Simulation summary

Calculations on half-Heusler TaPtGa with GGA-PBEsol yield a formation energy from the elements of -0.58 eV/atom.